nickel orthotitanate(110) (Fd-3m, No. 227) (outermost layer half a layer of NiO2, subsurface NiTiO2) was studied in r2SCAN+U, where its calculated surface band gap equals 1.59 eV.
Within HSE06, the Si-C pair (Si(As)–C(As)) in zincblende gallium monoarsenide is found to have a net magnetic moment of the defect with charge -2 of 0 Bohr magnetons.
Within r²SCAN, the (100) surface of Sc5IrIn4 (P4/mmm) (ending in 5 Sc over IrIn4) is found to have a work function φ of 3.16 eV.
Within HSE06, the H-vacancy pair (H(i)–V(Zr)) in m-zirconium(IV) oxide (remark: the host may rearrange around v_Zr–H_i(0)) is found to have a net magnetic moment of the defect with charge 0 of 1 Bohr magnetons.
N hopping between interstitial positions in zircon-type hafnium(IV) silicate (charge state -3) was studied in r²SCAN, where its energy barrier for migration along [0 1 0] equals 1.64 eV and its upper limit on E_mig for 3D diffusion equals 1.72 eV.
N on S's site in Sr3TeS2 (Immm) was studied in r2SCAN+rVV10 with HSE06 band edges, where its (+/0) level relative to the valence band maximum equals 0.19 eV, its (+/0) level's depth below the conduction band minimum equals 2.45 eV, its (0/-) level relative to the valence band maximum equals 1.02 eV and its (0/-) level's depth below the conduction band minimum equals 1.62 eV.
Within r²SCAN, tau-boride Co20Al3B6(100) (outermost layer half a layer of Al, subsurface B) is found to have a work function φ of 4.60 eV.
Within r²SCAN, ZrTaO4(001) (P21/c, No. 14) (outermost layer O, subsurface O and ZrTa) is found to have a γ_surf of 1.38 J m⁻².